Calculated properties

Within bond-order (force field), ordered Zn0.75Cd0.25Te (P-43m) is found to have an energy of mixing from CdTe and ZnTe in the F-43m structure of 3.573 meV/atom.
Within mBEEF, ZnCdTe2 (P-4m2) is found to have an energy of mixing from CdTe and ZnTe in the F-43m structure of 13.81 meV/atom.